Computed values

* tetragonal AlCdGaTe₄ in I4̄, no. 82: r2SCAN heat of formation -0.52 eV/atom
* HfZr4N5 in I4/m: LAK mean atomic volume 12.3 Å³/atom
* MgO in F-43m, on the lattice of ZnO: PBE calculated minimum direct band gap 3.153 eV; vs experiment: unstrained MgO (rock-salt, Fm-3m): band gap = 7.8 eV (approximate)
* hexagonal ordered Ta₀.₅Nb₀.₅P in P6̄m2, no. 187: PBE ρ 8.590 g/cc, ⟨dNN⟩ 2.514 angstrom, a 3.503 angstrom, length of lattice vector c 12.21 angstrom, mean P-site bond distance (CN = 6) 2.535 angstrom
* orthorhombic Al₂InSb₃ in Imm2, no. 44: PBE heat of formation -0.16 eV/atom
* greenockite (cadmium sulfide): PBEsol calculated minimum direct band gap 1.052 eV; vs experiment: band gap = 2.42 eV (bulk)
* VMoTe4 in P-6m2, on the lattice of TaMoTe4: LDA density of electronic states g(E) within roughly 0.2 eV on either side of the Fermi level 0.465 states/eV per atom, DOS spin polarization near EF -14.35 %, maximum local spin moment 0.567 μB
* rhombohedral ordered Cd₀.₅Zn₀.₅Te in R3m, no. 160: HSE06@PBE calculated energy gap 1.33 eV
* orthorhombic titanium orthosilicate in Cmmm, no. 65: PBE mean atomic volume 9.4 Å³/atom
* tetragonal Fe₂Si₃ in P4̄c2, no. 116, +2.25% biaxial strain in the (001) plane: PBEsol a 5.394 angstrom, length of lattice vector c 8.246 angstrom, ρ 5.425 g/cc, ⟨dNN⟩ 2.222 angstrom, minimum first-shell distance around Si 2.206 angstrom, first-shell Si bond distance (max.) 2.478 angstrom
* monoclinic ordered Ga₀.₈₇₅Al₀.₁₂₅N in Cm, no. 8: r2SCAN electron effective mass 0.20 m0
* hexagonal CdGeSe₂ in P6̄m2, no. 187: rVV10 mean atomic volume 31.5 Å³/atom
* NaLi2F3 in Immm, at 4.5 GPa: PBEsol calculated energy gap 7.92 eV
* Zr2NbRu3Si3 in Amm2, -3% uniaxial strain along [010], other dimensions held: PBE density of electronic states g(E) within roughly 0.2 eV on either side of the Fermi level 0.576 states/eV per atom
* rhombohedral O₃RuTi in R3c, no. 161, -2% biaxial strain in the (0001) plane: r2SCAN ΔE vs. the undeformed cell 4.966 meV/atom, mean in-plane stress (negative in compression) -3.911 GPa
* trigonal CdS₆Zn₅ in P3m1, no. 156, at 1 GPa: PBEsol calculated minimum direct band gap 1.599 eV